DFT results

compound & theory & remark & result \\
\hline
a single Nb adatom on Nb(110) & r²SCAN+rVV10 & functionals disagree on its spin & adatom–Nb bond length (shortest) at the lowest-barrier diffusion transition state 2.47 angstrom; perpendicular height at the transition state for the most favourable hop, referenced to the clean surface's highest atom 1.86 angstrom; atoms-in-molecules (AIM) charge at the saddle point of the minimum-barrier hop -0.05 e; adatom local spin magnetic moment, magnitude, by Hirshfeld analysis at the saddle of the minimum-barrier hop 1.23 μ_B \\
single Cu adatom on one pseudomorphic layer of Nb grown on W(110) & r²SCAN+rVV10 & the added element's arrangement is assumed & nearest-neighbor Nb distance at the lowest-energy site 2.57 angstrom; perpendicular height over the clean surface's highest atom, in the most favorable site 2.00 angstrom; QTAIM (Bader) charge at the minimum-energy site -0.45 e; adatom local spin magnetic moment, magnitude, by Hirshfeld analysis at the energetically most favourable site 0.00 μ_B \\
single W adatom on one pseudomorphic layer of Nb grown on Mo(110) & r²SCAN+rVV10 & the added element's arrangement is assumed & adatom–Nb bond length (shortest) at the lowest-barrier diffusion transition state 2.43 angstrom; perpendicular height at the transition state for the most favourable hop, referenced to the clean surface's highest atom 1.88 angstrom; atoms-in-molecules (AIM) charge at the saddle point of the minimum-barrier hop -0.57 e; adatom local spin magnetic moment, magnitude, by Hirshfeld analysis at the saddle of the minimum-barrier hop 0.00 μ_B \\
a single W adatom on one layer of pseudomorphic Nb on Ta(110) & r²SCAN+rVV10 & the added element's arrangement is assumed & adatom–Nb bond length (shortest) at the lowest-barrier diffusion transition state 2.38 angstrom; perpendicular height at the transition state for the most favourable hop, referenced to the clean surface's highest atom 1.75 angstrom; atoms-in-molecules (AIM) charge at the saddle point of the minimum-barrier hop -0.58 e; adatom local spin magnetic moment, magnitude, by Hirshfeld analysis at the saddle of the minimum-barrier hop 0.00 μ_B \\